Simulation summary

Compound; Case; Theory; Remark; Mean Born effective charge of O along a [e]; Mean Born effective charge of O along b [e]; Mean Born effective charge of O along c [e]
rock-salt MgO with 1 Ti for Mg and 1 Mg vacancy in 16 formula units; lowest arrangement found, stress-free, space group I4/mmm, pseudocubic axes a ≤ b ≤ c; PBEsol on r²SCAN+rVV10 geometries; not checked against measurements; -2.04; -2.04; -2.02